DFT results

CN, (010) film, about 11 Å thick, with Ge for the outermost C; WC; electronic density of states near the Fermi level (within about 0.2 eV) 0.186 states/eV per atom
trigonal GaGeInTe3 (11-20) in P3m1, trigonal, 8.4-Å-thick slab; MS1; electronic density of states near the Fermi level (within about 0.2 eV) 0.221 states/eV per atom
Co2CrGe Heusler alloy (110), 6.0-Å-thick slab; WC; electronic density of states near the Fermi level (within about 0.2 eV) 1.250 states/eV per atom; DOS spin polarization near EF 57.77 %; maximum site-projected spin moment 2.773 Bohr magnetons
hexagonal PoSc (11-20) in P6_3/mmc, hexagonal, 4.0-Å-thick slab; LDA; electronic density of states near the Fermi level (within about 0.2 eV) 1.269 states/eV per atom